Calculated properties

Calculations on the reaction Rh(acac)3* → Rh(CH₃C(O)CHC(CH₂)O)(acac)2* + H* on Rh(211) precovered with 5.6 NH per nm² (1.78 nm² cell, acac: acetylacetonate) with harmonic transition-state theory on rev-vdW-DF2 (remark: this method missed its lab check on clean surfaces' barriers; any barrier to entering the layer is left out; may be too fast, as any rise to the separated fragments isn't counted) yield a common logarithm of the reaction probability per surface collision from the gas phase at 300 °C, layer blocking not included of -0.9.

Calculations on the gallium–yttrium complex (Ga(Al)–Y(Al)) in wurtzite aluminum nitride (in the q = 0 charge state) with DFT (r2SCAN) (remark: such values missed their lab check, which had only other elements) yield an initial-state Al 2p ΔBE referenced to the defect-free host (1 atom, distance to defect center 3.9 Å, algebraic minimum over 2 nonequivalent sites at that distance) of -0.05 eV, an initial-state Al 2p core-level binding energy shift relative to the pristine crystal for an atom 3.9 Å from the defect center (higher value of 2 inequivalent site types at that distance) of 0.05 eV, an initial-state chemical shift of the Al 2p binding energy with respect to the defect-free host, averaged over 4 atoms located 4.5 Å from the center of the defect of -0.05 eV, an initial-state Al 2p core-level binding energy shift relative to the pristine crystal for an atom 5.6 Å from the defect center of -0.20 eV and an initial-state Al 2p core-level binding energy shift relative to the pristine crystal for an atom 6.2 Å from the defect center of 0.26 eV.

Calculations on a Ge dangling bond (backed by three Ge) (charge 0; spin moment 1 μB; at the interface; nearest its centre are Ge at 0.0 Å, Ge at 2.5 Å and Ge at 2.5 Å) in a stack of model structure 2 for the GeO₂-on-Ge(001) system with PBEsol on HSE06 geometries (remark: atoms' shifts narrowly missed their lab check; one small model of the interface) yield a change in initial-state O 1s binding energy caused by the defect at one atom 4.2 Å from its centre of -0.02 eV.

Calculations on Ru [Fm-3m] (in compression along [111], other stresses relaxed) with DFT (r2SCAN) yield an elastic strain energy per atom under a compressive strain of 0.8% of 1.8 meV atom⁻¹, an elastic strain energy per atom under a compressive strain of 2% of 11.0 meV atom⁻¹ and an elastic strain energy per atom under a compressive strain of 4% of 46.0 meV atom⁻¹.

Calculations on zb-AlN:Sr,Ti with Sr on 12.5% and Ti on 12.5% of cation sites (fully relaxed, single Al₃₆Sr₆Ti₆N₄₈ SQS) with r²SCAN+rVV10 yield an effective coordination number around N of 3.5 and a mean bond length around N of 1.916 Å.

With LAK on r²SCAN geometries, we obtain for a Zn atom (neighbours O at 1.95, 1.99, 2.04 and 2.07 Å; nearest metal Zn at 2.81 Å; 2.44 Å from the defect) at interstitial H (charge +1; as a hydroxyl; nearest metals Zn at 2.4 Å, Zn at 2.4 Å, Zn at 2.5 Å, Zn at 2.5 Å and In at 3.0 Å) in amorphous In-Zn oxide (In:Zn = 1:3) (remark: such values missed their lab check; a learned potential made the glass; includes a lasting rearrangement of the glass) a ⁶⁷Zn quadrupole coupling constant (C_Q) of -17.3 MHz and a quadrupolar asymmetry of 0.88.

Calculations on a surface O atom (bonded to H and Si, and to Fe of the adsorbate; level with the adsorbate-free surface's top heavy atom) beside the adsorbed product of the step O-H* + Fe(iPr-amd)2 → O-Fe(iPr-amd)* + HiPr-amd (iPr-amd = N,N'-diisopropylacetamidinato) on α-cristobalite SiO₂(101) with 4.9 Q³ silanols/nm² (0.61 nm⁻² coverage) with r²SCAN ΔSCF on r²SCAN+rVV10 geometries (remark: its lab check passed, but had no case like this; the product may have lower forms) yield an O 1s core-level shift excluding final-state screening, relative to the same line of the substrate of 0.94 eV.

Calculations on a Ga atom (bonded to 4 O; 3.86 Å from the defect) at interstitial H (charge -1; as H on metal; nearest metals Zn at 1.7 Å, Zn at 1.7 Å, Ga at 2.6 Å, Ga at 3.0 Å and Zn at 3.6 Å) in amorphous indium gallium zinc oxide with an atomic ratio of In:Ga:Zn = 1:3:2 with HSE06 on r²SCAN geometries (remark: such values missed their lab check; a learned potential made the glass; usually not the lowest form at this charge) yield a ⁷¹Ga QCC (C_Q) of -21.5 MHz.

With binary-encounter-Bethe (BEB) theory on G0W0 levels//ωB97X-D3(BJ), we obtain for gaseous H2O2 (name: hydrogen peroxide) (remark: not checked against measurements) an electron energy at the peak of the ionisation cross section of 97 eV.

With HSE06 on r²SCAN geometries, we obtain for an O atom (bonded to 1 Ga and 3 Zn at 1.82 to 2.11 Å) in amorphous InGaZnO4 (cooled at 3 K/ps) (defect-free, quenched sample 6) (remark: such values missed their lab check; a learned potential made the glass; the sign means little, as η is near 1) a ¹⁷O NMR quadrupolar coupling parameter C_Q of -2.56 MHz.

With hybrid DFT (HSE06), we obtain for the germanium–magnesium complex (Ge(C)–Mg(C)) in diamond (carbon) (M_tot = 1 μ_B at q = +1, M_tot = 0 μ_B at q = 0) (remark: it has rearranged away from the named sites; such values missed their lab check) a 0 K emission peak width (FWHM) for capture of a CBM electron by the +1 charge state of 0.29 eV and a PL FWHM (0 K, hole capture, initial charge 0) of 0.16 eV.

Calculations on P on Ge's site next to interstitial O in zinc-blende SiGe [F-43m] (an ordered alloy, charge -1, C2v symmetry, local vibrational mode: the 6th highest of 8, in a phonon gap) with DFT (r2SCAN) (remark: its lab check passed, but had no case like this) yield a harmonic wavenumber ν̃ of 320 1/cm and an ω_harm (¹⁶O→¹⁸O at defect O) of 317 1/cm.

Calculations on wurtzite GaN with Sr on 8.33% of the cation sites and Hf on 8.33% of the cation sites (stress-free, one quasi-random Ga40Sr4Hf4N48 cell) with DFT-PBEsol (remark: not checked against measurements) yield a clamped static relative permittivity perpendicular to the c axis of 11.39 and a static dielectric constant along c at fixed strain of 13.38.

Calculations on the boron–scandium complex (B(Mg)–Sc(Mg)) in magnesium oxide [Fm3̄m] (charge -1, spin 1/2, about Cs symmetry, nucleus: O with 1 B at 1.37 Å and 5 Mg at 2.05 to 2.41 Å, 1.37 Å from the atom with the most spin) with r²SCAN on HSE06 geometries yield a ¹⁷O nuclear quadrupole coupling e²Qq/h of 2.78 MHz and a net unpaired spin inside the atomic Voronoi polyhedron of 0.067 electrons.

Calculations on cyclo[C(CH₃)(SiCl₃)CHCHCHCH]* → (MeCp)* + SiCl₃* on the Si-terminated ZrSi₂(021) surface (axes c < a < b) with harmonic transition-state theory on RPBE//rev-vdW-DF2 (remark: further bonds break past the saddle; the reactant is unbound in this method, so this means little) yield a decadic logarithm of the forward rate coefficient in s⁻¹ at 200 °C of 2.3, a decadic logarithm of the forward rate coefficient in s⁻¹ at 300 °C of 4.5 and a decadic logarithm of the forward rate coefficient in s⁻¹ at 400 °C of 6.0.

Calculations on a cluster of 2 Co atoms on pristine, unpassivated wurtzite ZnO(101̄0) (lowest-energy geometry found, no chemical reaction with the support) with DFT-PBEsol (remark: the same calculation in r2SCAN+rVV10 missed its lab check; rests on an intact structure that is metastable against reacting with the surface) yield a binding energy per atom relative to isolated adatoms (positive = bound) of 0.41 eV, an E_(N−1) + E_1 − E_N (adsorbed clusters and isolated adatom) of 0.81 eV, an E_f/atom, referenced to the bulk metal of 2.38 eV and a cluster binding energy per atom with respect to atoms in vacuum (> 0 if bound) of 3.44 eV.

With r²SCAN+rVV10, we obtain for a bilayer of α-In2Se3-type Ga2Te3 (fourfold side down) in AbBcA AcCbA stacking (bottom-up stacking notation, uppercase anions) (remark: not checked against measurements; rough, as the gap is nearly or fully closed; a layer's own planes slip at some shifts, so it may keep its form only by symmetry) a relative stacking energy, referenced to AbBcA BaAcB of 95.28 meV per unit cell, a vdW gap d_vdW (atomic plane to atomic plane) of 4.250 Å and an electrostatic potential difference (vacuum above minus vacuum below) of -1229.3 mV.

Calculations on the lithium–titanium complex (Li(Ga)–Ti(Ga)) in β-gallium oxide [C2/m] (charge +1, spin 1, on the Ga site with 4 O at a mean 1.84 Å and the Ga site with 6 O at a mean 2.00 Å, about C1 symmetry, nucleus: Ti with 6 O at 1.75 to 2.21 Å, part of the defect, 4.55 Å from the atom with the most spin) with PBEsol on HSE06 geometries (remark: transition-metal guests' couplings missed their lab check) yield a ⁴⁷Ti isotropic hyperfine coupling constant of 0.00 MHz and an A_dip(⁴⁷Ti) (A∥ = A_iso + 2A_dip) of -0.06 MHz.

With DFT (r2SCAN), we obtain for the oxygen–vacancy complex (O(N)–V(N)) in beta-silicon nitride (on N bonded to 3 Si at 1.73 Å on average and N bonded to 3 Si at 1.74 Å on average, magnetization 0 μB per cell at charge +2 and 1 μB per cell at charge +1, not the lowest-energy form at charge +1) (remark: one charge is never the lowest (negative U); the pair isn't bound at some charges; this method missed its lab check) an ε(2+/+) − E_v of 2.44 eV and an E_c − ε(2+/+) of 2.54 eV.

Calculations on the reaction O(surface) + 2 HF(g) → 2 F(surface) + H2O(g) on fluorinated m-ZrO₂ (001) surface, bridging F density 7.5 nm⁻², following replacement of 2.8 O nm⁻² at 2 F per O (cell area 1.07 nm²) with r²SCAN+rVV10 (remark: not checked against measurements; a rebuilt layer, which a real surface needn't reach) yield an avg. reaction energy, zero to current coverage of -1.77 eV and a mean reaction energy between 1.9 nm⁻² and this coverage of -1.68 eV.

Calculations on manganese incorporated on the silicon sublattice (Mn(Si)) in beta-silicon carbide (3C polytype, charge 0, spin 3/2, about Cs symmetry, nucleus: C with 3 Si at 1.85 to 1.89 Å and 1 Mn at 1.97 Å, 1.97 Å from the atom with the most spin) with DD-PBE0 on HSE06 geometries yield a ¹³C Fermi contact term a of -13.9 MHz, a b(¹³C) (where A∥ = a + 2b) of -2.39 MHz and a net unpaired spin inside the atomic Voronoi polyhedron of -0.071 electrons.

Calculations on vacant O site in amorphous In–Ga–Zn oxide (In:Ga:Zn = 1:3:6) (O environment 1Ga + 3Zn, 10-site mean) with hybrid DFT (HSE06) (remark: a learned potential made the glass; not checked against measurements) yield a minimum activation energy for a single vacancy jump, charge state +2 of 0.76 eV.

Calculations on vanadium (V, which isn't a vacancy) on Hf's site in HfSiO4 [I41/amd] (charge -1, spin 1, about Cs symmetry, nucleus: Si with 4 O at 1.62 to 1.63 Å, 2.85 Å from the atom with the most spin) with PBEsol on HSE06 geometries (remark: the isotropic part lacks core polarization) yield an isotropic hyperfine constant a(²⁹Si) of -0.98 MHz and an axial spin-dipolar term b of the ²⁹Si A-tensor (A∥ = a_iso + 2b) of -0.66 MHz.

Calculations on the vacancy–hydrogen complex (V(W)–Hᵢ) in 2H-tungsten disulfide (2H polytype, at the measured lattice, charge 0, Cs symmetry, local vibrational mode: the 3rd highest of 3, a bend or wag of H across its bond to S) with RPBE yield a harmonic wavenumber ν̃ of 634 1/cm.

Calculations on the second transition state in the aqueous oxidation of the Si-Si bond of Si(SiH3)2F-SiH3 (a cluster model of silicon) by peracetic acid with HF (3 further explicit waters, etchant at 1 mol/L, its parts already together, multistep oxidation; at this point: Si-O forms, Si-Si breaks, O-O breaks and 3 H transfers) with ωB97M-V/SMD//B3LYP-D4 yield a Si-Si WBO (bond to leaving group) of 0.72, an intrinsic atomic orbital partial charge on the central silicon atom of 0.70 e and an IAO partial charge of the leaving silicon atom of 0.40 e.

With PBEsol on r²SCAN geometries, we obtain for W migration by the interstitial mechanism in Ta2N [P-31m] (remark: not checked against measurements) a migration energy in the (001) plane of 2.01 eV and a barrier to long-range 3D migration of 2.28 eV.

With r²SCAN + harmonic transition-state theory, we obtain for dangling bond on a silicon atom with two Si and one O nearest neighbors, in the vicinity of the HfSiO₄/Si(001) interface (0.7 Å into the Si from interface 1, the upper (001) face of Si against HfSiO4, total charge 0, reaction: Si• + HF → Si-F + H) (remark: one path at one site in one model; the released atom ends up bonded, not free; only H's modes are counted, with one too many at the saddle; no tunnelling; not checked against measurements) a k_H/k_D for the forward reaction at 125 °C of 2.7, a k_H/k_D for the forward reaction at 400 °C of 1.6, a H/D KIE for the reverse step at 125 °C of 1.4 and a H/D KIE for the reverse step at 400 °C of 1.2.

With HSE06 on r²SCAN geometries, we obtain for an O atom (bonded to 2 In and 2 Zn at 1.94 to 2.25 Å) in amorphous In-Ga-Zn oxide (In:Ga:Zn = 5:1:6) (defect-free, quenched sample 7) (remark: such values missed their lab check; a learned potential made the glass) a ¹⁷O NMR quadrupolar coupling parameter C_Q of -3.49 MHz.

Calculations on Li interstitial in a-Cu₅₀Zr₅₀ (relaxation started from the biggest holes in the network, averaged over sites) with PBEsol on r²SCAN geometries (remark: the same calculation in r2SCAN missed its lab check; a learned potential made the glass; single hops understate the barrier to diffusion) yield a lowest single-hop migration barrier of 0.66 eV.

Calculations on a C atom (in C5H4; bonded to H and 2 C, and to 2 Mo of the surface; one of 2 alike) of the adsorbed product of the step C5H5* → C5H4* + H* (earlier: Cp is adsorbed alone) on Mo(110) (clean surface) (0.89 nm⁻² coverage) with PBEsol ΔSCF on r²SCAN+rVV10 geometries (remark: not checked against measurements; the product may have lower forms) yield a core-level C 1s binding-energy shift (relative to C bonded to H and 2 C in gaseous CpH, C-C 1.35 to 1.46 Å, after adding the adsorbate-free surface's work function) of -0.91 eV.

Calculations on the reaction P(SiH3)3(g) + Cl* → P(SiH3)2* + SiH3Cl(g) (exchange with a surface group; the two bonds swap partners) at a surface Si atom on chlorine-terminated Si(001)-2×1 surface (simulation cell of area 2.36 nm²) with transition-state theory on HSE06-D3(BJ)//r²SCAN+rVV10 with a CCSD(T) cluster correction (remark: not checked against measurements) yield a lg(r/s⁻¹) per vacant site for reaction from the gas phase at 400 °C and 1 Torr of -9.3, a lg(r/s⁻¹) per vacant site for reaction from the gas phase at 600 °C and 1 Torr of -7.4, a lg(r/s⁻¹) per vacant site for reaction from the gas phase at 800 °C and 1 Torr of -6.2, a lg(r/s⁻¹) per vacant site for reaction from the gas phase at 1000 °C and 1 Torr of -5.3, a log10(k/s⁻¹) from the adsorbed state at 400 °C of -1.0 and a log10(k/s⁻¹) from the adsorbed state at 600 °C of 1.4.

Calculations on a Ga vacancy near the interface of SiO2 on GaN(1-100) (0.6 Å into the GaN from interface 2, at a site bonded to 3 N + 1 O) with hybrid DFT (HSE06) (remark: one site in one model; a metastable level; includes a wider rearrangement of the stack; the carrier is trapped on other atoms nearby; not converged with the cell's size; this method missed its lab check; includes rebonding) yield a vertical trap level above E_V of GaN, charge state +2 → +1 of 1.89 eV, a relaxation energy after the vertical transition from charge +2 to +1 of 1.25 eV, a vertical trap level above E_V of GaN, charge state +1 → +2 of -0.17 eV, a relaxation energy after the vertical transition from charge +1 to +2 of 0.80 eV and a mass-weighted distortion ΔQ (+2/+1) of 5.2 amu^½ Å.